DFT results

[PET-OMAD-S (machine-learned potential)] Ga6PNAs4 (No. 8): Hill shear modulus = 41.70 GPa, isotropic Young's modulus in the Voigt–Reuss–Hill (VRH) scheme = 105.5 GPa, highest Γ-point phonon frequency of the simulation cell = 536.2 cm-1, energy relative to the composition-weighted average of Ga3PAs2 and Ga3NAs2 in their Cm forms = 15.18 meV atom⁻¹
[HSE06@PBE] Na3OCl (Pm-3m): computed widest band gap in the vicinity of the Fermi level = 3.888 eV, computed energy separation between the highest filled and lowest empty states = 3.888 eV
[DFT-PBEsol] WMo3N4 (No. 164), neutral point defect V_{W}, 32-atom cell, chemical potentials of the pure elements: formation energy E_f = -0.44 eV
[DFT-PBEsol] (110)-oriented CoFe surface (No. 221), film thickness 7.9 Å: mean density of states in a window of roughly ±0.2 eV centred on EF = 0.701 states/eV per atom, spin polarization around the Fermi energy = -56.50 %, largest on-site spin moment = 2.822 Bohr magnetons
[DFT-PBE] A-type Eu2O3 (P-3m1): heat of formation = -2.89 eV/atom; vs lab value: Eu2O3 (Ia-3): formation enthalpy -1651.4 kJ/mol (298 K)
[DFT-PBE] NaLiClBr (No. 160), neutral point defect V_{Li}, 28-atom simulation cell: mean radial displacement of the defect's first coordination shell (positive outward) = 0.135 Å, largest atomic shift in the host crystal = 0.202 Å
[HSE06@PBE] γ-gallium selenide (No. 160), two-dimensional structure, 4-layer-thick film (remark: doubtful): E_vac − E_CBM = 3.82 eV; vs lab value: GaSe (phase not stated): electron affinity 3.35 eV
[PET-OMat-S (machine-learned potential)] TiVSiGe (No. 8): compression modulus = 137 GPa
[DFT-PBE] HfO2, (100) film, about 10 Å thick, with S for the outermost O: computed electronic band gap = 2.03 eV
[PET-OMat-S (machine-learned potential)] Na2PS3 (No. 12), neutral point defect P_{i}, 36-atom cell, chemical potentials of the pure elements: formation energy E_f = 3.30 eV
[HSE06@PBE] WMoTe4 (Pmmn), sheet, 1 layer: E_vac − E_CBM = 3.26 eV
[DFT (r2SCAN)] (11-20)-oriented Hf2TiCN2 surface (No. 156), film thickness 9.5 Å: γ_surf = 3.25 J/m2
[DFT (LDA)] ZrNbB4 (Immm): mean density of states in a window of roughly ±0.4 eV centred on EF = 0.244 states/eV per atom
[DFT-PBEsol] Ta2O5 (Pbam), W substituting for Ta, 1 in 8: substitution energy = 3.40 eV
[PBE+U] sodium chromium disulfide (NaCrS2) (No. 166), (0001) biaxial strain, ε∥ = -3%: largest on-site spin moment = 3.167 Bohr magnetons; vs lab value: unstrained NaCrS2 (R-3m): ordered moment 2.48 μB (for Cr, powder neutron diffraction)
[DFT-PBEsol] SnGeO4 (No. 7), point defect Al_{Ge}, on 1 of 4 sublattice sites: M_tot per cell = 1 Bohr magnetons, largest on-site spin moment = 0.243 Bohr magnetons